DFT results

[HSE06 with independent particles, at long wavelengths] MgCr2Se4 in #12, wavelength: 193: long-wave refractive index by independent particles on HSE06's bands = 2.90, long-wave birefringence by independent particles on HSE06's bands = 0.159
[Boltzmann equation in PET-MAD, on a structure that the potential relaxed and DFT didn't] AgPS in Pnma, temperature: 300: mean width of the phonons, as a share of their frequency, at 300 K by the Boltzmann equation in a learned potential = 9.57 %